When a defect pair of a native N interstitial and Sc replacing Ga in wurtzite gallium nitride (P63mc) (charge +1, spin 1, about Cs symmetry, nucleus: Sc with 6 N at 2.03 to 2.64 Å, part of the defect, 2.12 Å from the atom with the most spin) is calculated with HSE06 (remark: transition-metal guests' couplings missed their lab check), the isotropic ⁴⁵Sc hyperfine coupling constant A_iso is 20.0 MHz and the ⁴⁵Sc dipolar hyperfine coupling constant T (A_∥ = a_iso + 2T) is 3.13 MHz.
We ran DD-PBE0 on HSE06 geometries on a defect pair of Sc replacing Hf and C replacing O in ordered Hf0.5Zr0.5O2 (Pc) (polar orthorhombic phase, Hf and Zr in alternate (001) planes, charge +2, spin 1/2, on the O site with 1 Hf and 2 Zr at a mean 2.11 Å, about C1 symmetry, nucleus: Sc with 6 O at 2.04 to 2.17 Å and 1 C at 2.26 Å, part of the defect, 2.26 Å from the atom with the most spin) (remark: transition-metal guests' couplings missed their lab check) and found that its isotropic ⁴⁵Sc hyperfine coupling constant A_iso is 10.0 MHz and its ⁴⁵Sc dipolar hyperfine coupling constant T (A_∥ = a_iso + 2T) is 13.3 MHz.